Calculated properties

With optB86b-vdW on r2SCAN geometries, we obtain for Y diffusion via vacancies in TaN (space group P6̄m2, No. 187) (on the Ta sublattice, in a pair with one Ta vacancy) (remark: the same calculation in r2SCAN missed its lab check) an activation energy of diffusion at a fixed vacancy concentration of 2.97 eV. Calculations on Zn migration by the vacancy mechanism in IrAl (space group Pm-3m) (on Al's site, paired with a vacancy of Al) with optB86b-vdW on r2SCAN geometries (remark: the same calculation in r2SCAN missed its lab check; an upper bound) yield an activation energy of diffusion at a fixed vacancy concentration of 2.29 eV. Calculations on Ta diffusion via vacancies in RhSi (space group Pnma, No. 62) (substitutional on the Rh site, paired with a Rh vacancy, b < a < c setting) with r²SCAN (remark: this method missed its lab check; may not be converged with the cell's size; an upper bound) yield an activation energy of diffusion at a fixed vacancy concentration of 2.57 eV. With RPBE on r2SCAN geometries, we obtain for Ga diffusion via vacancies in NbN (space group P6̄m2, No. 187) (on the Nb sublattice, in a pair with one Nb vacancy) (remark: the same calculation in r2SCAN missed its lab check) an activation energy of diffusion at a fixed vacancy concentration of 2.10 eV.